Crystal  Symmetry  System  Theory  Remark  Result
CH3C(CH)CH3 adsorbed on Ir(111)  -  -  RPBE//rev-vdW-DF2  the same calculation in rev-vdW-DF2 missed its lab check; some starts fell apart, so it may be short-lived  formation energy ΔE_f with respect to gaseous CH4 and H2 3.88 eV
amorphous Si3N4 with 4.3 NH2 and 4.3 NH per nm²  -  (1-ethyl-1,4-cyclohexadiene)(ethylbenzene)ruthenium adsorbed on a full inhibitor layer of acetic acid (bound by AcOH + NH2* → C2H3O2* + NH3; 4.3 per nm²), less one molecule per cell,, 1.16 nm² cell  transition-state theory on rev-vdW-DF2//r2SCAN+rVV10  not checked against measurements; crowded by its periodic images; one patch of a glass that a learned potential made; the slab has a lower form; with estimated vibrations  Arrhenius E_a for molecular desorption at 250 °C 0.76 eV; log10 of the molecular desorption rate constant in s⁻¹ at 150 °C 10.0; log10 of the molecular desorption rate constant in s⁻¹ at 250 °C 11.8; log10 of the molecular desorption rate constant in s⁻¹ at 350 °C 12.9
gas-phase reaction NH3 + SiH(NH2)3 → H2 + Si(NH2)4  -  second reactant: a molecular model of a hydride on nitride; surface modeled: silicon nitride  ωB97M-V//ωB97X-D3(BJ)  -  Eckart tunneling correction factor for the highest transition state at 100 °C 3.7; Eckart tunneling correction factor for the highest transition state at 200 °C 2.1; Eckart tunneling correction factor for the highest transition state at 300 °C 1.6; Eckart tunneling correction factor for the highest transition state at 400 °C 1.4
scandium trialuminide  Pm-3m  vacancy-mediated Nb diffusion, on Al's site, paired with a vacancy of Al  PBEsol on r2SCAN geometries  not checked against measurements  E_b(solute–vacancy), with E_b > 0 for attraction 0.08 eV
C dangling bond (backed by three Si, a C adatom on the hollow site) near the interface of SiO2 on the polar faces of 4H-SiC (model 4)  -  0.5 Å into the amorphous SiO2 from interface 1, the Si face, (0001), of 4H-SiC against SiO2, total charge 0, reaction: C• + H2 → C-H + H  HISS + transition-state theory with a kT/h prefactor  one path at one site in one model; the released atom ends up bonded, not free; the same calculation in HSE06 missed its lab check  order of magnitude, log10(k/s⁻¹), of the forward rate with zero-point vibrational energy correction at 125 °C 7.4; order of magnitude, log10(k/s⁻¹), of the forward rate with zero-point vibrational energy correction at 400 °C 9.9; log10(k_reverse [s⁻¹]) at 125 °C, incl. ZPE -22.6; log10(k_reverse [s⁻¹]) at 400 °C, incl. ZPE -7.9
amorphous InGaZnO4 quenched at 270 K/ps  -  Ga atom (bonded to 4 O; 3.48 Å from the defect) at interstitial H (charge -1; as H on metal; nearest metals Ga at 1.5 Å, Zn at 2.5 Å, In at 2.6 Å, Zn at 2.9 Å and In at 3.3 Å)  HSE06 on r2SCAN geometries  such values missed their lab check; a learned potential made the glass; usually not the lowest form at this charge  gallium-71 quadrupolar coupling C_Q -16.2 MHz
non-crystalline In-Ga oxide of metal composition In:Ga = 1:1  -  O atom (bonded to 1 In and 2 Ga at 1.88 to 2.27 Å), defect-free, quenched sample 3  r²SCAN  such values missed their lab check; a learned potential made the glass  ¹⁷O QCC (C_Q) 4.76 MHz; EFG tensor asymmetry 0.82
isolated neutral Br–In atom pair  -  lowest electronic state found, relative to the separate atoms  scalar-relativistic Hartree-Fock  not checked against measurements  two-body interaction energy at 0.7 Å separation 855.8 eV; two-body interaction energy at 0.8 Å separation 525.7 eV; two-body interaction energy at 0.9 Å separation 321.7 eV; two-body interaction energy at 1 Å separation 200.2 eV; two-body interaction energy at 1.1 Å separation 128.0 eV; two-body interaction energy at 1.2 Å separation 83.82 eV